We ran PBEsol on HSE06 geometries on a Zr-for-Hf substitution (ZrHf) in polar orthorhombic HfO2 (space group No. 29) (charge -1, spin 1/2, about C1 symmetry, nucleus: O with 2 Hf at 2.02 to 2.07 Å and 1 Zr at 2.16 Å, 2.16 Å from the atom with the most spin) (remark: the electron may be partly the host's own) and found that its ¹⁷O A_iso is 3.32 MHz, its electron–nuclear dipolar coupling constant T for ¹⁷O (A∥ = A_iso + 2T) is -1.39 MHz, its oxygen-17 quadrupole coupling constant (QCC) is 1.22 MHz and its local spin population from Voronoi analysis is 0.035 electrons.